PBE run on Ti4CN3 (space group Cmmm), +1.6% uniaxial strain along [001], other dimensions held finished: density of electronic states g(E) within roughly 0.2 eV on either side of the Fermi level = 0.388 states/eV per atom, strain energy per atom = 3.822 meV per atom, uniaxial stress (tension positive) = 7.964 GPa
rev-vdW-DF2 run on niobium tungsten palladium silicide NbW2PdSi5 (space group No. 8) finished: density of electronic states g(E) within roughly 0.2 eV on either side of the Fermi level = 0.433 states/eV per atom
LDA run on Ti-Mo-Al compound Ti3Mo3Al4 (space group No. 38), +3.38% shear strain between [001] and [100] finished: density of electronic states g(E) within roughly 0.2 eV on either side of the Fermi level = 0.429 states/eV per atom, strain energy per atom = 7.052 meV per atom, σ_shear = 4.452 GPa
r2SCAN run on cesium indium bismuth chloride Cs2InBiCl6 (space group No. 123), +4.5% shear strain between [110] and [001] (remark: doubtful) finished: density of electronic states g(E) within roughly 0.2 eV on either side of the Fermi level = 0.163 states/eV per atom
WC run on Tl-Au-Bi compound TlAuBi2 (space group No. 123) (remark: doubtful: the k-mesh, or the interpolation on it, may be too coarse) finished: density of electronic states g(E) within roughly 0.2 eV on either side of the Fermi level = 0.534 states/eV per atom, average band velocity magnitude at E_F = 8.160 10⁵ m/s
PBEsol run on full-Heusler Co2CrSi finished: density of electronic states g(E) within roughly 0.2 eV on either side of the Fermi level = 0.569 states/eV per atom, average band velocity magnitude at E_F = 1.848 10⁵ m/s, spin polarization P close to the Fermi level = 98.19 %, maximum local spin moment = 1.916 μB
r2SCAN+rVV10 run on Cl2MnS4Sc2 (space group No. 139), +2.25% shear strain between [110] and [001] finished: density of electronic states g(E) within roughly 0.2 eV on either side of the Fermi level = 0.569 states/eV per atom, maximum local spin moment = 3.672 μB
LDA run on Rh-Co compound RhCo (space group No. 65) finished: density of electronic states g(E) within roughly 0.2 eV on either side of the Fermi level = 1.998 states/eV per atom, average band velocity magnitude at E_F = 2.767 10⁵ m/s, spin polarization P close to the Fermi level = -45.99 %, maximum local spin moment = 1.621 μB
PW91 run on Fe-Co-Ni compound Fe3Co2Ni (space group No. 123) (remark: doubtful: the average over energy may be far from the value at the Fermi level itself, and can even change the other way) finished: density of electronic states g(E) within roughly 0.2 eV on either side of the Fermi level = 1.003 states/eV per atom, spin polarization P close to the Fermi level = -73.45 %
TPSS run on Ag-Cu-In compound AgCu2In (space group No. 6) finished: density of electronic states g(E) within roughly 0.2 eV on either side of the Fermi level = 0.321 states/eV per atom
PBE run on zirconium niobium molybdenum carbide Zr2Nb2MoC5 (space group No. 166), +1.5% biaxial strain in the (11-20) plane finished: density of electronic states g(E) within roughly 0.2 eV on either side of the Fermi level = 0.350 states/eV per atom, strain energy per atom = 8.820 meV per atom, average of the two in-plane principal stresses (tension taken as positive) = 7.976 GPa
PBE run on platinous sulfide (space group No. 194) finished: density of electronic states g(E) within roughly 0.2 eV on either side of the Fermi level = 0.554 states/eV per atom